Task: estimate the HISS result for SnZrS3 (010) (Pnma) (t_film = 7.4 Å).
Answer: IP 6.72 eV

Q: What does optB86b-vdW give for Mo4ReS8Se2 (Cm)?
A: The calculated Eg is 0.00 eV.

Task: estimate the MACE-MPA-0 (machine-learned potential) result for Pt2CuAl (I4/mmm).
Answer: bulk modulus 197 GPa

Q: What does r²SCAN give for Ga5As3Se3 (Pmm2)?
A: The lattice parameter along the a axis is 3.951 angstrom, the b-axis length is 11.84 angstrom and the length of lattice vector c is 5.655 angstrom.